DFT results

unsupported 6-cation-layer (001) slab cleaved from ferroelectric o-HfO₂ (Pca21), polar axis c, 1×2 cell, with 2 × (OH⁻ added on the positive face and H⁺ added on the negative face), doped with 2 N for O and 1 O vacancy per 52 Å² cell, dopants in the middle layers by one-shot HSE06 on r2SCAN+rVV10 orbitals and geometries (remark: not checked against measurements; the doped film is only metastable; includes a rearrangement of a face) => reaction energy for N doping by NH₃ with H₂O given off 2.782 eV per N
a free-standing (111) film of 6 cation layers cut from monoclinic (P21/c) ZrO2, bare, doped with 2 N for O and 1 O vacancy per 49 Å² cell, dopants in the middle layers by one-shot HSE06 on r2SCAN+rVV10 orbitals and geometries (remark: not checked against measurements) => reaction energy for N doping by NH₃ with H₂O given off 2.957 eV per N